Simulation summary

With HSEsol, we obtain for a (100)-oriented film of Tl$_2$HSBr (about 12 Å thick, orientation given in the ordered crystal's axes, with potassium in place of the outermost thallium) an ionization potential of 5.14 eV.
Calculations on Mg$_2$Cd$_2$S$_3$Te (11-20) (space group R3m) (10.5 Å thick) with DFT-PBEsol yield an ionization potential of 5.59 eV.
With DFT-PBEsol, we obtain for a freestanding sheet of PdSnSe$_4$ an ionization potential of 5.58 eV.
Calculations on a freestanding sheet of WSeTe (space group Pmmn) (number of layers: 1) with HISS yield an ionization potential of 5.27 eV.
Calculations on a sheet of H4NI (space group P4/nmm) (2 layers) with HSE06+D3 yield an ionization potential of 7.36 eV.
With DFT-r2SCAN, we obtain for the (110) surface of SnPo (space group F-43m) (10.2 Å film) an ionization potential of 4.97 eV.
With DFT-HSE06, we obtain for AlBiS$_2$ (1 1 0) (space group P2/c) (9.6 Å thick) an ionization potential of 5.52 eV.
With DFT-r2SCAN, we obtain for NaBeP (11-20) (space group P6$_3$/mmc) (9.2 Å thick) an ionization potential of 4.84 eV.
With DFT-r2SCAN, we obtain for the (1 1 0) face of aluminum nitride (AlN) (space group P4$_2$/mnm) (9.4 Å thick) an ionization potential of 5.73 eV. Experimentally, AlN (P63mc) has an ionisation energy of 9.5 eV (air-exposed epitaxial film, unchanged after sputter and anneal, synchrotron ARUPS).
Calculations on Sc$_2$GaAlN$_4$ (0 1 0) (space group C2/m) (4.6 Å thick) with DFT-HSE06 yield an ionization potential of 4.24 eV.
Calculations on the (0 1 0) face of barium magnesium fluoride (BaMgF$_4$) (space group Cmc2$_1$) (7.3 Å thick) with HSE12 yield an ionization potential of 10.09 eV.
Calculations on the (110) surface of CuBi3O6 (space group P2/m) (9.5 Å film) with DFT-PBEsol yield an ionization potential of 5.30 eV.
Calculations on a (100)-oriented film of HfZrSn$_2$S$_8$ (film thickness ~12 Å) with DFT-HSE06 yield an ionization potential of 6.56 eV.
Calculations on monoclinic aluminium niobate (0 0 1) (18.5 Å thick) with DFT-r2SCAN yield an ionization potential of 7.16 eV.
Calculations on Rb$_2$LiCrI$_6$ (10-10) (space group P-3m1) (6.8 Å thick) with DFT-r2SCAN yield an ionization potential of 5.53 eV.
With DFT-r2SCAN, we obtain for I substituting for S (site 3 of 5) in a sheet of Mo3S5Te (1 in 15) (remark: doubtful) an ionization potential of 4.23 eV.
With MS1, we obtain for the (11-20) face of barium nitride hydride (Ba$_2$NH) (space group P-3m1) (7.7 Å thick) an ionization potential of 1.51 eV.
With HISS, we obtain for the (0 1 0) face of dicopper trioxide (Cu$_2$O$_3$) (space group Fdd2) (14.9 Å thick) an ionization potential of 8.53 eV.
With r2SCAN+D3(BJ)-ATM, we obtain for the (10-10) surface of AlSnO3 (space group P-31m) (8.6 Å film) an ionization potential of 7.36 eV.
With DFT-PBEsol, we obtain for the (010) surface of R-Nb2O5 (space group C2/m) (5.7 Å film) an ionization potential of 6.33 eV. When Nb2O5 (phase not stated) is measured, the ionisation energy is 7.79 eV.
With v2-sregTM, we obtain for a freestanding sheet of SbAt$_3$ (space group R-3) (number of layers: 1) an ionization potential of 5.86 eV.
With HISS, we obtain for YMoN$_3$ (0 1 0) (space group P2$_1$/m) (3.6 Å thick) an ionization potential of 5.25 eV.
Calculations on a freestanding sheet of Nb$_3$SBr$_7$ (space group P3m1) (number of layers: 1) with optB88-vdW (remark: doubtful) yield an ionization potential of 6.10 eV.
With DFT-HSE06, we obtain for the (0 1 0) face of aluminium oxide (Al$_2$O$_3$) (space group C2/c) (5.7 Å thick) an ionization potential of 8.15 eV.